Calculated properties

Boltzmann equation in r2SCAN gives delafossite CuScO2 [R-3m] (temperature: 300) an average lattice thermal conductivity at room temperature from the Boltzmann transport equation with r2SCAN of 22.67 W m-1 K-1, a minimum principal component of κph(300 K) from the BTE at the r²SCAN level of 19.34 W m-1 K-1, a r2SCAN Boltzmann-equation mean phonon linewidth relative to frequency at room temperature of 1.70 % and an off-diagonal share of the lattice thermal conductivity at room temperature from r2SCAN Boltzmann transport of 1.00 %.
Boltzmann equation in r2SCAN+rVV10 gives Cs1 Ga5 Te8 [I4̄m2] (temperature: 300) an average lattice thermal conductivity at room temperature from the Boltzmann transport equation with r2SCAN of 1.42 W m-1 K-1, a minimum principal component of κph(300 K) from the BTE at the r²SCAN level of 1.25 W m-1 K-1, a max-to-min anisotropy ratio of the phonon thermal conductivity at room temperature from r²SCAN BTE calculations of 1.40, a r2SCAN Boltzmann-equation mean phonon linewidth relative to frequency at room temperature of 1.14 % and an off-diagonal share of the lattice thermal conductivity at room temperature from r2SCAN Boltzmann transport of 7.28 %.
Boltzmann equation in r2SCAN+rVV10 predicts that Ge6Sb3As [Pm] (temperature: 300) has an average lattice thermal conductivity at room temperature from the Boltzmann transport equation with r2SCAN of 10.50 W m-1 K-1, a κ_lat along the lowest-conductivity axis (T = 300 K, r2SCAN+rVV10) of 1.78 W m-1 K-1, a max-to-min anisotropy ratio of the phonon thermal conductivity at room temperature from r²SCAN BTE calculations of 11.27, a mean phonon Γ/ω (r2SCAN+vdW, 300 K) of 0.5 % and an off-diagonal share of the lattice thermal conductivity at room temperature from r2SCAN Boltzmann transport of 0.44 %.
Boltzmann equation in r2SCAN predicts that Au1 Cu2 Se4 V1 [P4̄2m] (temperature: 300) has an average lattice thermal conductivity at room temperature from the Boltzmann transport equation with r2SCAN of 2.36 W m-1 K-1, a minimum principal component of κph(300 K) from the BTE at the r²SCAN level of 2.17 W m-1 K-1, a max-to-min anisotropy ratio of the phonon thermal conductivity at room temperature from r²SCAN BTE calculations of 1.13, a r2SCAN Boltzmann-equation mean phonon linewidth relative to frequency at room temperature of 2.41 % and an off-diagonal share of the lattice thermal conductivity at room temperature from r2SCAN Boltzmann transport of 2.41 %.
Boltzmann equation in r2SCAN+rVV10 predicts that ullmannite-type BiIrTe (temperature: 300) has an average lattice thermal conductivity at room temperature from the Boltzmann transport equation with r2SCAN of 13.66 W m-1 K-1, a minimum principal component of κph(300 K) from the BTE at the r²SCAN level of 13.66 W m-1 K-1, a max-to-min anisotropy ratio of the phonon thermal conductivity at room temperature from r²SCAN BTE calculations of 1.00, a r2SCAN Boltzmann-equation mean phonon linewidth relative to frequency at room temperature of 0.26 % and an off-diagonal share of the lattice thermal conductivity at room temperature from r2SCAN Boltzmann transport of 0.47 %.
Boltzmann equation in r2SCAN+rVV10 predicts that Ca2SnO4 [Pbam] (temperature: 300) has an average lattice thermal conductivity at room temperature from the Boltzmann transport equation with r2SCAN of 12.57 W m-1 K-1, a κ_lat along the lowest-conductivity axis (T = 300 K, r2SCAN+rVV10) of 9.52 W m-1 K-1, a r2SCAN+rVV10 anisotropy ratio (max/min) of the lattice thermal conductivity at room temperature of 1.9, a mean phonon Γ/ω (r2SCAN+vdW, 300 K) of 1.3 % and an off-diagonal share of the lattice thermal conductivity at room temperature from r2SCAN Boltzmann transport of 2.86 %.
Boltzmann equation in r2SCAN+rVV10 predicts that Sn2As3P [Imm2] (temperature: 300) (remark: relaxed again to a c axis 10% shorter than its try's) has an average lattice thermal conductivity at room temperature from the Boltzmann transport equation with r2SCAN of 6.45 W m-1 K-1, a minimum principal component of κph(300 K) from the BTE at the r²SCAN level of 2.40 W m-1 K-1, a max-to-min anisotropy ratio of the phonon thermal conductivity at room temperature from r²SCAN BTE calculations of 3.63, a r2SCAN Boltzmann-equation mean phonon linewidth relative to frequency at room temperature of 1.19 % and an off-diagonal share of the lattice thermal conductivity at room temperature from r2SCAN Boltzmann transport of 1.12 %.
Boltzmann equation in r2SCAN predicts that Al2 F7 Li1 [C2/c] (temperature: 300, grain: 20) has an average lattice thermal conductivity at room temperature from the Boltzmann transport equation with r2SCAN of 3.91 W m-1 K-1, a minimum principal component of κph(300 K) from the BTE at the r²SCAN level of 1.70 W m-1 K-1, a max-to-min anisotropy ratio of the phonon thermal conductivity at room temperature from r²SCAN BTE calculations of 3.59, a r2SCAN Boltzmann-equation mean phonon linewidth relative to frequency at room temperature of 5.90 %, an off-diagonal share of the lattice thermal conductivity at room temperature from r2SCAN Boltzmann transport of 21.67 % and a mean phonon thermal conductivity κph at room temperature and 20 nm grain size calculated with the r2SCAN functional of 3 W m-1 K-1.
Boltzmann equation in r2SCAN+rVV10 gives Cu2 Hf1 Se3 [C2/m] (temperature: 300) an average lattice thermal conductivity at room temperature from the Boltzmann transport equation with r2SCAN of 1.74 W m-1 K-1, a minimum principal component of κph(300 K) from the BTE at the r²SCAN level of 1.13 W m-1 K-1, a max-to-min anisotropy ratio of the phonon thermal conductivity at room temperature from r²SCAN BTE calculations of 1.93, a r2SCAN Boltzmann-equation mean phonon linewidth relative to frequency at room temperature of 4.70 % and an off-diagonal share of the lattice thermal conductivity at room temperature from r2SCAN Boltzmann transport of 8.00 %.
Boltzmann equation in r2SCAN gives Ag1 O2 Y1 [P6₃/mmc] (temperature: 300) an average lattice thermal conductivity at room temperature from the Boltzmann transport equation with r2SCAN of 18.14 W m-1 K-1, a minimum principal component of κph(300 K) from the BTE at the r²SCAN level of 14.59 W m-1 K-1, a max-to-min anisotropy ratio of the phonon thermal conductivity at room temperature from r²SCAN BTE calculations of 1.73, a r2SCAN Boltzmann-equation mean phonon linewidth relative to frequency at room temperature of 1.69 % and an off-diagonal share of the lattice thermal conductivity at room temperature from r2SCAN Boltzmann transport of 0.98 %.
Boltzmann equation in r2SCAN+rVV10 gives As1 Cu1 Te1 [C2/c] (temperature: 300) an average lattice thermal conductivity at room temperature from the Boltzmann transport equation with r2SCAN of 0.93 W m-1 K-1, a minimum principal component of κph(300 K) from the BTE at the r²SCAN level of 0.49 W m-1 K-1, a max-to-min anisotropy ratio of the phonon thermal conductivity at room temperature from r²SCAN BTE calculations of 2.65, a r2SCAN Boltzmann-equation mean phonon linewidth relative to frequency at room temperature of 3.88 % and an off-diagonal share of the lattice thermal conductivity at room temperature from r2SCAN Boltzmann transport of 15.37 %.
Boltzmann equation in r2SCAN predicts that Be6 Ge2 O12 Ti1 [P1̄] (temperature: 300) has an average lattice thermal conductivity at room temperature from the Boltzmann transport equation with r2SCAN of 21.69 W m-1 K-1, a minimum principal component of κph(300 K) from the BTE at the r²SCAN level of 19.09 W m-1 K-1, a max-to-min anisotropy ratio of the phonon thermal conductivity at room temperature from r²SCAN BTE calculations of 1.36, a r2SCAN Boltzmann-equation mean phonon linewidth relative to frequency at room temperature of 0.50 % and an off-diagonal share of the lattice thermal conductivity at room temperature from r2SCAN Boltzmann transport of 2.00 %.
Boltzmann equation in r2SCAN gives As4 Cd1 Rb2 Zn4 [Cmcm] (temperature: 300) an average lattice thermal conductivity at room temperature from the Boltzmann transport equation with r2SCAN of 1.30 W m-1 K-1, a minimum principal component of κph(300 K) from the BTE at the r²SCAN level of 1.05 W m-1 K-1, a max-to-min anisotropy ratio of the phonon thermal conductivity at room temperature from r²SCAN BTE calculations of 1.40, a mean relative phonon linewidth at room temperature (r2SCAN) of 4.5 % and an off-diagonal share of κ_lat at room temperature with the r2SCAN meta-GGA of 18 %.
Boltzmann equation in r2SCAN gives Be1 O4 W1 [I4₁/amd] (temperature: 300, grain: 20) an average lattice thermal conductivity at room temperature from the Boltzmann transport equation with r2SCAN of 22.67 W m-1 K-1, a minimum principal component of κph(300 K) from the BTE at the r²SCAN level of 20.08 W m-1 K-1, a max-to-min anisotropy ratio of the phonon thermal conductivity at room temperature from r²SCAN BTE calculations of 1.19, a r2SCAN Boltzmann-equation mean phonon linewidth relative to frequency at room temperature of 1.24 %, an off-diagonal share of the lattice thermal conductivity at room temperature from r2SCAN Boltzmann transport of 2.40 % and a mean phonon thermal conductivity κph at room temperature and 20 nm grain size calculated with the r2SCAN functional of 6.7 W m-1 K-1.
Boltzmann equation in r2SCAN predicts that As2 Cd1 Mg2 [I4₁/acd] (temperature: 300) has an average lattice thermal conductivity at room temperature from the Boltzmann transport equation with r2SCAN of 1.07 W m-1 K-1, a minimum principal component of κph(300 K) from the BTE at the r²SCAN level of 0.97 W m-1 K-1, a max-to-min anisotropy ratio of the phonon thermal conductivity at room temperature from r²SCAN BTE calculations of 1.15, a mean relative phonon linewidth at room temperature (r2SCAN) of 2.9 % and an off-diagonal share of κ_lat at room temperature with the r2SCAN meta-GGA of 25 %.
Boltzmann equation in r2SCAN gives Ga3 H1 N3 Na1 [P3m1] (temperature: 300) an average lattice thermal conductivity at room temperature from the Boltzmann transport equation with r2SCAN of 30.98 W m-1 K-1, a r2SCAN phonon thermal conductivity κph in the direction of poorest heat conduction at room temperature of 2.82 W m-1 K-1, a κph anisotropy (most conductive over least conductive direction) at room temperature in r2SCAN of 16.0, a mean relative phonon linewidth at room temperature (r2SCAN) of 0.6 % and an off-diagonal share of the lattice thermal conductivity at room temperature from r2SCAN Boltzmann transport of 0.53 %.
Boltzmann equation in r2SCAN predicts that Au1 O2 Sc1 [R3̄m] (temperature: 300) has an average lattice thermal conductivity at room temperature from the Boltzmann transport equation with r2SCAN of 17.66 W m-1 K-1, a minimum principal component of κph(300 K) from the BTE at the r²SCAN level of 15.47 W m-1 K-1, a max-to-min anisotropy ratio of the phonon thermal conductivity at room temperature from r²SCAN BTE calculations of 1.42, a r2SCAN Boltzmann-equation mean phonon linewidth relative to frequency at room temperature of 1.65 % and an off-diagonal share of the lattice thermal conductivity at room temperature from r2SCAN Boltzmann transport of 0.81 %.
Experimentally, As1 In1 (zincblende, F-43m) has a thermal conductivity of 27 W/(m K) (298 K). Boltzmann equation in r2SCAN+rVV10 predicts that As1 In1 [R3m] (temperature: 300, grain: 50) has an average lattice thermal conductivity at room temperature from the Boltzmann transport equation with r2SCAN of 21.71 W m-1 K-1, a minimum principal component of κph(300 K) from the BTE at the r²SCAN level of 21.35 W m-1 K-1, a max-to-min anisotropy ratio of the phonon thermal conductivity at room temperature from r²SCAN BTE calculations of 1.05, a r2SCAN Boltzmann-equation mean phonon linewidth relative to frequency at room temperature of 1.01 %, an off-diagonal share of the lattice thermal conductivity at room temperature from r2SCAN Boltzmann transport of 0.96 % and a mean phonon thermal conductivity κph at room temperature and 50 nm grain size calculated using r2SCAN with van der Waals corrections of 4.9 W m-1 K-1.
Boltzmann equation in r2SCAN+rVV10 gives O1 Si3 Y1 [P3̄m1] (temperature: 300) an average lattice thermal conductivity at room temperature from the Boltzmann transport equation with r2SCAN of 21.89 W m-1 K-1, a κ_lat along the lowest-conductivity axis (T = 300 K, r2SCAN+rVV10) of 10.93 W m-1 K-1, a r2SCAN+rVV10 anisotropy ratio (max/min) of the lattice thermal conductivity at room temperature of 2.5, a mean phonon Γ/ω (r2SCAN+vdW, 300 K) of 0.7 % and an off-diagonal share of the lattice thermal conductivity at room temperature from r2SCAN Boltzmann transport of 0.87 %.
Boltzmann equation in r2SCAN predicts that Al4 Fe1 N5 [I4̄] (temperature: 300) (remark: without scattering by spins) has an average lattice thermal conductivity at room temperature from the Boltzmann transport equation with r2SCAN of 114.14 W m-1 K-1, a minimum principal component of κph(300 K) from the BTE at the r²SCAN level of 112.45 W m-1 K-1 and a max-to-min anisotropy ratio of the phonon thermal conductivity at room temperature from r²SCAN BTE calculations of 1.02.
Boltzmann equation in r2SCAN predicts that Y2Si7O2 [R-3m] (temperature: 300) has an average lattice thermal conductivity at room temperature from the Boltzmann transport equation with r2SCAN of 15.12 W m-1 K-1, a r2SCAN phonon thermal conductivity κph in the direction of poorest heat conduction at room temperature of 4.87 W m-1 K-1, a κph anisotropy (most conductive over least conductive direction) at room temperature in r2SCAN of 4.2, a mean relative phonon linewidth at room temperature (r2SCAN) of 0.9 % and an off-diagonal share of the lattice thermal conductivity at room temperature from r2SCAN Boltzmann transport of 2.31 %.
Boltzmann equation in r2SCAN predicts that AlSbO4 [Cmmm] (temperature: 300) has an average lattice thermal conductivity at room temperature from the Boltzmann transport equation with r2SCAN of 43.91 W m-1 K-1, a minimum principal component of κph(300 K) from the BTE at the r²SCAN level of 27.69 W m-1 K-1, a max-to-min anisotropy ratio of the phonon thermal conductivity at room temperature from r²SCAN BTE calculations of 2.11, a r2SCAN Boltzmann-equation mean phonon linewidth relative to frequency at room temperature of 0.76 % and an off-diagonal share of the lattice thermal conductivity at room temperature from r2SCAN Boltzmann transport of 0.62 %.